First-principles data

Pt₅HgP (P4/mmm) by r2SCAN meta-GGA -> ⟨V_Bader⟩(Pt) 17.0 Å^3, ⟨V_Bader⟩(Hg) 15.8 Å^3, ⟨V_Bader⟩(P) 10.6 Å^3